DFT results

Compound, Space group, Method, Result
Sc5Zr, P-62m, DFT (r2SCAN), average net Bader charge per Sc atom 0.71 e; average net Bader charge per Zr atom -3.34 e
Hf3PtC, Cmcm, DFT (r2SCAN), average net Bader charge per Hf atom 1.57 e; average net Bader charge per Pt atom -2.44 e; average net Bader charge per C atom -2.28 e
Tb3Ru4Al12, P6_3/mmc, DFT (r2SCAN), average net Bader charge per Tb atom 1.38 e; average net Bader charge per Ru atom -4.48 e; average net Bader charge per Al atom 1.15 e
C17H17BrN2, P-1, r2SCAN+rVV10, average net Bader charge per C atom 0.09 e; average net Bader charge per H atom 0.04 e; average net Bader charge per N atom -1.08 e; average net Bader charge per Br atom -0.09 e
K2CoAgH6, P-3m1, DFT (r2SCAN), average net Bader charge per K atom 0.82 e; average net Bader charge per Co atom 0.42 e; average net Bader charge per Ag atom 0.20 e; average net Bader charge per H atom -0.38 e
CsNi2F6, Fd-3m, r2SCAN+U, average net Bader charge per Cs atom 0.95 e; average net Bader charge per Ni atom 1.63 e; average net Bader charge per F atom -0.70 e
Hg3SeS2, Cmc2_1, r2SCAN+rVV10, average net Bader charge per Hg atom 0.54 e; average net Bader charge per Se atom -0.45 e; average net Bader charge per S atom -0.59 e
C16H11AgN4O3, P-1, r2SCAN+rVV10, average net Bader charge per Ag atom 0.66 e; average net Bader charge per C atom 0.18 e; average net Bader charge per O atom -0.59 e; average net Bader charge per N atom -0.76 e; average net Bader charge per H atom 0.11 e
CaLaCuAg, F-43m, DFT (r2SCAN), average net Bader charge per Ca atom 1.31 e; average net Bader charge per La atom 1.26 e; average net Bader charge per Cu atom -1.22 e; average net Bader charge per Ag atom -1.35 e
BaSrCa2Pd, P4/mmm, DFT (r2SCAN), average net Bader charge per Ba atom 0.84 e; average net Bader charge per Sr atom -0.04 e; average net Bader charge per Ca atom 0.91 e; average net Bader charge per Pd atom -2.62 e
CaRu2C2, I4/mmm, DFT (r2SCAN), average net Bader charge per Ca atom 1.42 e; average net Bader charge per Ru atom 0.26 e; average net Bader charge per C atom -0.97 e
CsNaZnTe2, C2/c, r2SCAN+rVV10, average net Bader charge per Cs atom 0.78 e; average net Bader charge per Na atom 0.82 e; average net Bader charge per Zn atom 0.59 e; average net Bader charge per Te atom -1.10 e
Ba2Ag3P4, Ibam, DFT (r2SCAN), average net Bader charge per Ba atom 1.37 e; average net Bader charge per Ag atom 0.06 e; average net Bader charge per P atom -0.73 e
Na2PuZr2Te6, C2/m, r2SCAN+rVV10, average net Bader charge per Na atom 0.85 e; average net Bader charge per Pu atom 1.49 e; average net Bader charge per Zr atom 1.78 e; average net Bader charge per Te atom -1.13 e
NaHgBr3, P-1, r2SCAN+rVV10, average net Bader charge per Na atom 0.88 e; average net Bader charge per Hg atom 0.75 e; average net Bader charge per Br atom -0.54 e
BaSm2S4, Pnma, r2SCAN+rVV10, average net Bader charge per Ba atom 1.49 e; average net Bader charge per Sm atom 1.96 e; average net Bader charge per S atom -1.35 e